Task: estimate the optB88-vdW//rev-vdW-DF2 result for MoO3 on Mo(321) (remark: the same calculation in rev-vdW-DF2 missed its lab check on binding energies).
Answer: harmonic-oscillator adsorption free energy at 10 Pa, 200 °C -5.94 eV, harmonic-oscillator adsorption free energy at 10 Pa, 300 °C -5.66 eV and harmonic-oscillator adsorption free energy at 10 Pa, 400 °C -5.38 eV

Task: estimate the optB88-vdW//rev-vdW-DF2 result for MoF6 adsorbed on Si-terminated tetragonal MoSi2(112) (remark: the same calculation in rev-vdW-DF2 missed its lab check on binding energies).
Answer: harmonic-oscillator adsorption free energy at 10 Pa, 200 °C -1.58 eV, harmonic-oscillator adsorption free energy at 10 Pa, 300 °C -1.36 eV and harmonic-oscillator adsorption free energy at 10 Pa, 400 °C -1.15 eV